DFT results

Crystal; Space group; System; Theory; net unpaired spin on all hafnium atoms combined [electrons]; net unpaired spin on all lithium atoms combined [electrons]; net unpaired spin on all oxygen atoms combined [electrons]; net unpaired spin on all titanium atoms combined [electrons]
monoclinic hafnium dioxide; P21/c; lithium–titanium complex (Li_i–Ti_Hf), net charge -1, spin quantum number 1, approx. C1 local symmetry; HSE06; 0.11; 0.05; 0.26; 1.58